An In atom (bonded to 5 O; to 6 O without the defect; 3.72 Å from the defect) at an O vacancy (charge +2; the missing O was bonded to 4 In; nearest metals In at 2.3 Å, In at 2.5 Å, In at 2.6 Å, In at 2.7 Å and Zn at 3.2 Å) in amorphous In-Zn oxide (In:Zn = 5:1) was studied in DFT (r2SCAN) (remark: such values missed their lab check, which had only other elements; a learned potential made the glass; the sign means little, as η is near 1), where its indium-115 quadrupolar coupling C_Q equals -166 MHz and its EFG asymmetry parameter η equals 0.96.

Within ωB97M-V//ωB97X-D3(BJ), gaseous GaMe(AsH3) (name: (arsine)(methyl)gallium) (remark: not checked against measurements) is found to have an ionization energy without geometry relaxation of 7.48 eV and an adiabatic ionisation energy of 7.10 eV.

Within DFT (r2SCAN), an In atom (bonded to 6 O at 2.12 to 2.51 Å) in In-Ga-Zn oxide (amorphous, 1:1:4 metal atomic ratio) (defect-free, quenched sample 2) (remark: such values missed their lab check, which had only other elements; a learned potential made the glass) is found to have an indium-115 quadrupolar coupling C_Q of 256 MHz and an EFG asymmetry parameter η of 0.38.

Within LAK on r²SCAN geometries, an O atom (bonded to 2 In and 1 Ga at 2.00 to 2.12 Å) in In-Ga-Zn oxide (amorphous, 2:2:1 metal atomic ratio) (defect-free, quenched sample 6) (remark: such values missed their lab check; a learned potential made the glass) is found to have a C_Q(¹⁷O) of 3.16 MHz.

CH3CHNCH3(ads) → CH3CNCH3(ads) + H(ads) on Al-terminated RuAl(100) was studied in harmonic transition-state theory on rev-vdW-DF2 (remark: this method missed its lab check on barriers), where its log10 k_fwd (s⁻¹) at 200 °C equals 9.9, its log10 k_fwd (s⁻¹) at 300 °C equals 10.5, its log10 k_fwd (s⁻¹) at 400 °C equals 11.0, its log10(k_rev/s⁻¹) at 300 °C, per site at unit coverages equals 8.5 and its base-10 logarithm of the reactive sticking coefficient at 300 °C equals 0.0.

Within LDA on r²SCAN+rVV10 geometries, an unsupported 6-cation-layer Hf0.5Zr0.5O2 (001) slab cleaved from the tetragonal P42/nmc phase (indexed on a 3.6 × 3.6 × 5.2 Å cell, Hf and Zr in alternate planes, 2×1 cell, bare) (remark: not checked against measurements; it may have no barrier to the lower form; only metastable) is found to have an E_surf (mean of both faces) of 1.70 J m-2, a total energy relative to the bulk m-phase (P21/c) of 538.3 meV per cation and an absolute vacuum-level difference between the two surfaces of 0.00 eV.

Within optB88-vdW//rev-vdW-DF2, NbCl5* + SiI3* -> NbCl4* + SiClI3* on Si-terminated NbSi2 (10-12) (remark: this method puts whole depositions too far uphill) is found to have a reaction energy with each species adsorbed separately of 0.75 eV.

Within B2GP-PLYP-D3(BJ)//ωB97X-D3(BJ), GaBr3(C2H4) → GaBr2(C2H4) + Br (gas phase) (remark: not checked against measurements) is found to have a bond dissociation energy (BDE) at 0 K of 3.54 eV.

Within r²SCAN-D4/SMD//B3LYP-D4 with 12 explicit outer waters, the aqueous reaction of [GeF3(OH)2]⁻ with H2O to give [GeF3(OH)3]²⁻ and H⁺ (remark: the same calculation in ωB97M-V/SMD missed its lab check; the method's mean absolute error on like measurements is 2.6 log units) is found to have a −log₁₀ K_a (T = 25 °C) of 4.1.

Within ωB97M-V without VV10//ωB97X-D3(BJ), gaseous BCl3(py) (name: trichloro(pyridine)boron) is found to have a dipole moment μ of 8.62 D.

the step from cyclo[CH2CH2CHCHCH2CHCHCH]* and O* (initial state) to cyclo[CH2CHCHCHCH2CHCHCH]* and OH* (final state) on the Rh(111) facet was studied in harmonic transition-state theory on r²SCAN+rVV10//rev-vdW-DF2 (remark: the same calculation in rev-vdW-DF2 missed its lab check on barriers; a lower path, on which other bonds change too, may exist; the slab's lower magnetic state isn't used), where its 200 °C forward rate constant per site at unit coverages, log10(k/s⁻¹) equals 0.9, its 300 °C forward rate constant per site at unit coverages, log10(k/s⁻¹) equals 3.1, its 400 °C forward rate constant per site at unit coverages, log10(k/s⁻¹) equals 4.6 and its log10(k_rev/s⁻¹) at 300 °C, per site at unit coverages equals 0.7.

Within hybrid DFT (HSE06), Si on Hf's site next to a vacancy of O in HfO2 (Pca21) (in its lowest form at each charge) (remark: the supercell may bias an open shell's anisotropy; its two charges lie on unlike sites or axes; not checked against measurements) is found to have a CTL (+1/0) referenced to the valence band edge, cell volume changed hydrostatically by -1.5% of 4.491 eV, a (+1/0) charge transition level above the VBM at -2% biaxial strain in the (001) plane of 4.366 eV, a (+1/0) charge transition level above the VBM at -1% strain under uniaxial stress along [100] of 4.274 eV and a (+1/0) charge transition level above the VBM at +1% strain under uniaxial stress along [100] of 4.280 eV.

Cl_O in sinoite (disilicon dinitride oxide) was studied in r²SCAN with HSE06 band edges (remark: the carriers may be the host's own; a further charge may be stable; this method missed its lab check), where its maximum stable charge state equals 1 e and its q_min (lowest stable charge state) equals -1 e.

Within DFT (LDA), wz-AlN containing Mg and Hf at overall cation-site fractions of 12.5% and 12.5%, with the dopants filling consecutive (0001) cation layers in turn (stress-free, Al36Mg6Hf6N48 cell, single domain) (remark: not checked against measurements) is found to have a piezoelectric coefficient e33 of 1.44 C/m2, a piezoelectric coefficient e31 of -0.51 C/m2, a piezoelectric coefficient e15 of -0.45 C/m2 and an effective thin-film piezoelectric coefficient e31,f of -1.06 C/m2.

Within r²SCAN + Boltzmann transport with a constant relaxation time, orthorhombic Ge1 Ir1 Ti1 (Pnma) (r2SCAN structure, axes b < a < c) (remark: this method missed its lab check on Hall coefficients for a constant mean free path) is found to have a normal Hall coefficient at 295 K (low field along a, negative for n-type conduction) of -0.988 ×10⁻¹⁰ m³/C, an ordinary Hall coefficient for B ∥ b and ω_cτ ≪ 1 at 295 K (R_H < 0 for electrons) of 1.29 ×10⁻¹⁰ m³/C, a R_H (ordinary, B → 0, B ∥ c, T = 295 K, negative if electron-like) of -0.704 ×10⁻¹⁰ m³/C and a direction-averaged ordinary low-field Hall coefficient R_H at 295 K (negative for electrons) of -0.132 ×10⁻¹⁰ m³/C.

Within DFT (r2SCAN), Ga-site Sc at an IDB* on the (10-10) plane in hexagonal gallium(III) nitride (P63mc) (charge 0) (remark: not checked against measurements) is found to have a segregation energy at the site closest to the fault plane (negative = bound) of -0.116 eV.

Within r²SCAN + dilute-defect thermodynamics, off-center substitutional Si at the Y site in orthorhombic yttrium monosilicide (Cmcm) (remark: not checked against measurements) is found to have an effective energy of formation of the defect at low temperature, stoichiometric crystal of 2.84 eV.

Within DFT (r2SCAN), N at the Mo/β-Si3N4 coincidence phase boundary, (110) plane of Mo against (0001) plane of β-Si3N4 (one solute atom per 1.05 nm², matched at 15:2 surface cells, rotated by 19.5°, Si3N4 strained by 3.6% and 1.5%) (remark: not checked against measurements; an idealized interface, with no sites tried inside the Si3N4; the fracture surfaces are metastable) is found to have a bulk-to-free-surface segregation energy of an interstitial solute in molybdenum, onto the Mo fracture surface (negative ⇒ segregation favoured) of -2.64 eV.

Within r²SCAN with half a core hole, an O atom (neighbours Ga at 1.83 Å (which has 4 O), Ga at 1.88 Å (4 O), Ga at 2.01 Å (5 O)) in amorphous Ga2O3 (defect-free, quenched sample 4, 1 eV broadening, energy scale calibrated to ZnO's measured peak) (remark: not checked against measurements; a learned potential made the glass) is found to have a σ_peak (O K-edge absorption, 1st of 3 peaks) of 1.28 Mb, a σ_peak (O K-edge, 2nd of 3 peaks) of 1.05 Mb and a σ_peak (O K-edge XAS, peak 3 of 3) of 0.79 Mb.

A surface N atom (bonded to H and Si, and to Si of the adsorbate; donating an H bond to N; level with the adsorbate-free surface's top heavy atom) beside the adsorbed product of the step N-H* + Si2H6 → N-SiH3* + SiH4 on β-Si3N4(0001) with 6.0 NH2 and 6.0 NH per nm² (coverage 0.67 per nm²) was studied in r²SCAN ΔSCF on r²SCAN+rVV10 geometries (remark: its lab check passed, but had no case like this; the product may have lower forms), where its BE(N 1s) relative to E_vac of the surface prior to adsorption (single-line experimental calibration) equals 401.54 eV, its E_B(N 1s) − E_B(substrate N 1s) equals 1.12 eV, its N 1s BE shift from the substrate line (initial-state part only) equals 0.59 eV and its core-hole screening contribution to the N 1s BE shift relative to the substrate signal equals 0.53 eV.

The reaction Mo(MeCp)(CO)2(NO) → O* + C8H7MoNO2* (Mo(MeCp)(CO)2(NO) = dicarbonyl(methylcyclopentadienyl)(nitrosyl)molybdenum) at a full inhibitor layer of acetylacetone (enol) (bound by Hacac → C5H7O2* + ½ H2; 3.4 per nm²) on clean TiN (100) facet (1.78 nm² cell, gas at 10 Pa) was studied in transition-state theory on rev-vdW-DF2//r²SCAN+rVV10 (remark: not checked against measurements; a product has no bond to the surface, and might desorb; its electronic state is in doubt; with estimated vibrations), where its decadic logarithm of the reverse reaction rate constant, k in s⁻¹, at 250 °C equals -10.7.

A surface Si atom (bonded to 2 Si, and to 2 F of the adsorbate; level with the adsorbate-free surface's top heavy atom) beside reacted SF6 (split into F4S (with no bond to the surface) and 2 × F (on Si)) on Si(100)-(2×1), with one H on each dimer atom (coverage 0.85 per nm²) was studied in HSE06 ΔSCF on r²SCAN+rVV10 geometries (remark: its lab check passed, but had no case like this; other products may be lower), where its BE(Si 2p3/2) relative to E_vac of the surface prior to adsorption (single-line experimental calibration) equals 106.30 eV and its E_B(Si 2p3/2) − E_B(substrate Si 2p3/2) equals 2.39 eV.

the reaction RuO(Cp)* → Ru(Cp)* + O* on Ru(10-11) was studied in rev-vdW-DF2 (remark: this method puts whole depositions too far uphill), where its reaction energy with each species adsorbed separately equals -0.54 eV.

Within LAK on r²SCAN geometries, an O atom (bonded to 2 Ga and 1 Zn; 3.11 Å from the defect) at an O vacancy (charge +2; the missing O was bonded to 1 Ga and 2 Zn; nearest metals Ga at 2.5 Å, Zn at 2.8 Å, Zn at 2.9 Å, In at 3.0 Å and Ga at 3.7 Å) in InGaZnO4 (amorphous, low density, 4.75 g/cm³) (remark: such values missed their lab check; a learned potential made the glass) is found to have a C_Q(¹⁷O) of 5.78 MHz.

The bound S–vacancy pair, with the vacancy on the Sc site, in cubic scandium trialuminide (Pm-3m) (S next to 4 Al and 1 Sc) was studied in r²SCAN+rVV10 on rescaled r²SCAN geometries (remark: not checked against measurements), where its interstitial S–vacancy binding energy without zero-point correction (positive = attractive) equals 1.83 eV and its S–vacancy binding energy (relative to interstitial S, positive for attraction, with r2SCAN ZPE correction) equals 1.82 eV.

The band of the bend of CH bonded to two C and Hf (the 5th highest in wavenumber of 8 such; 2 modes per cell) at the reacting site after the step O-H* + Hf(MeCp)2Me(OMe) → O-Hf(MeCp)2(OMe)* + CH4 on hydroxylated alpha-Al2O3 (0001) carrying 15.3 × 10¹⁴ bridging OH/cm² (1.4 nm² cell) was studied in rev-vdW-DF2 (remark: not checked against measurements; the product may have lower forms), where its IR band intensity per simulation cell (electric field along the surface normal) equals 1.5 km/mol.

Within scalar-relativistic r²SCAN, an isolated system of one neutral technetium atom and one neutral gold atom (lowest electronic state found, spin-unrestricted) is found to have a ⟨S²⟩ at 1.5 Å of 6.01, a ⟨S²⟩ at 1.6 Å of 6.01, a ⟨S²⟩ at 1.8 Å of 6.01, a ⟨S²⟩ at 2 Å of 12.03 and a ⟨S²⟩ at 2.2 Å of 12.03.

the displacement of one H2O from [Zn(H2O)6]²⁺(aq) by C2H3O2⁻(aq) to form [Zn(C2H3O2)(H2O)5]⁺(aq) (ligand, in any protonation state: acetate) was studied in LC-ωPBE-D3(BJ)/SMD//B3LYP-D4 with no outer waters (remark: the same calculation in ωB97M-V/SMD missed its lab check; the method's mean absolute error on like measurements is 8.8 log units), where its binding constant expressed as log10 K at 25 °C equals 7.0.

a free-standing (110) film of 4 cation layers cut from α-PbO2-type (Pbcn) SnO2 (indexed on a 4.7 × 5.7 × 5.2 Å cell, bare) was studied in r²SCAN on r²SCAN+rVV10 geometries (remark: not checked against measurements), where its E_surf (mean of both faces) equals 1.51 J m-2, its relative energy with respect to the bulk rutile phase (P42/mnm) equals 506.7 meV per cation, its E_bulk(parent crystal) − E_bulk(rutile, P42/mnm) equals 50.4 meV per cation and its absolute vacuum-level difference between the two surfaces equals 0.01 eV.

SiF2I* → SiFI* + F* on Co/Si-terminated CoSi(100) was studied in harmonic transition-state theory on RPBE//rev-vdW-DF2 (remark: no saddle was found on the path), where its log10 k_fwd (s⁻¹) at 200 °C equals 6.3, its log10 k_fwd (s⁻¹) at 300 °C equals 7.6, its log10 k_fwd (s⁻¹) at 400 °C equals 8.5 and its log10(k_rev/s⁻¹) at 300 °C, per site at unit coverages equals 12.2.

Within r²SCAN+rVV10, the reaction Si-O + HBr → Si-Br + H-O of one molecule with one Si-O bond in porous OSG (SiCOH) with CH3/Si = 2/3 (Si27C18O45H54 cell) (at one 1.64 Å bond picked for a low transition state, with the attacked Si bonded to 3 O and 1 C, and the leaving O to 2 Si at an angle of 133° to the bond) (remark: the glass is a bond-switching model; rough, as the saddle's unstable mode wasn't resolved) is found to have a zero-point energy correction to the transition-state energy relative to the free gas and the empty glass of 0.11 eV.

The band of the symmetric C-H stretch of CH3 bonded to C (2 modes per cell) at the reacting site after the step O-H* + Hf(MeCp)2Me(OMe) → O-Hf(MeCp)2(OMe)* + CH4 on Q³ α-cristobalite SiO2(101) surface (4.9 SiOH nm⁻²) (1.6 nm² cell) was studied in r²SCAN+rVV10 (remark: not checked against measurements; the product may have lower forms), where its IR band intensity per simulation cell (electric field along the surface normal) equals 2.9 km/mol.